r2SCAN (VASP) predicts that nickel interstitial at a coherent twin boundary (CTB) lying on (111) in Ge (germanium) (Fd3̄m) (charge state 0) has a Bader charge of Ni (on the lowest site in the fault) of -0.1 e, a shortest Ni-Ge distance (on the lowest site in the fault) of 2.322 Å, a Bader charge of Ni (far from the fault) of -0.1 e, a shortest Ni-Ge distance (far from the fault) of 2.407 Å and a relaxation volume (far from the fault) of 7.5 Å³.